Simulation summary

| Formula | Case | Method | Remark | Result |
|---|---|---|---|---|
| a free-standing (001) film of 6 cation layers cut from antipolar orthorhombic (Pbca) HfO2 | indexed on a 10.0 × 5.2 × 5.0 Å cell, bare, doped with 2 N for O and 1 O vacancy per 52 Å² cell, dopants in the outermost cation layer | r2SCAN+rVV10 | not checked against measurements; the k-mesh can miss a band edge | ionisation energy I for the face near the dopant sites 5.90 eV; ionization energy (IE) on the side opposite the dopants 6.96 eV; electron affinity (EA) at the face closest to the dopants 2.37 eV; EA (far face) 3.43 eV; calculated band-gap energy (counting any surface states) 3.53 eV |
| reaction of H3O⁺(aq) with the Ga2O3 model cluster GaF2(H2O)-OGa(OH)2(H2O) that hydrolyzes the Ga–O bond | reactants plus 3 explicit H2O, etchant conc. 1 M, hydrolysis route | r2SCAN-D4/SMD//B3LYP-D4 | this method missed its lab check; the change with temperature is unreliable; the metal has fewer neighbors than in many solids, so may react far more easily than its film; the metal may hold too few waters; ωB97M-V's barriers on metals are below measured ones; forms with a further bridge, which can be much lower, were left out | log10 of the pseudo-first-order Eyring rate constant per bond in s⁻¹ at 80 °C and 1 mol/L etchant 6.0; log10 of the pseudo-first-order Eyring rate constant per bond in s⁻¹ at 160 °C and 1 mol/L etchant 7.1 |
| molybdenum interstitial in amorphous MgSiO3 | total charge +1, sample mean over the set of cells | PBEsol on r2SCAN geometries | not checked against measurements; a learned potential made the glass; an electronic state is unsure | effective migration barrier over 10 Å, measured from the lowest site 2.35 eV |
| Si-Si bond breaking in Si(OH)F-Si by HF/H3O⁺ in water, edge site, ten-atom Si cage with H termination, (100)-face cluster model | associative mechanism, 3 additional explicit waters, preformed etchant complex at 1 mol/L | ωB97M-V/C-PCM//B3LYP-D4 | this method missed its lab check | reactant-complex free energy at 25 °C, referenced to the free reactants 25.6 kJ mol⁻¹; free energy of TS1 (Si–F formation with H transfer) relative to the isolated reactants at 25 °C 60.3 kJ mol⁻¹; free-energy difference at 25 °C (first intermediate, an adduct, minus separated reactants) 41.0 kJ mol⁻¹; G(TS2) − G(separated reactants) for Si–Si cleavage with H transfer at 25 °C 104.3 kJ mol⁻¹; G(INT2) − G(separated reactants) at 25 °C (bond broken, new group on the center) 99.2 kJ mol⁻¹; G(product complex) − G(separated reactants) at 25 °C -77.9 kJ mol⁻¹ |